DFT results

wurtzite gallium nitride, native nitrogen interstitial adjacent to gallium-site iron, charge +2, spin 2, about C1 symmetry, nucleus: Ga with 4 N at 1.93 to 1.96 Å, 3.2 Å from the atom with the most spin, mean of 2 alike / r²SCAN on HSE06 geometries (remark: may be spin-contaminated) / ⁶⁹Ga nuclear quadrupole coupling eQV_zz/h: -7.47 MHz / Voronoi spin population of the atom: 0.011 electrons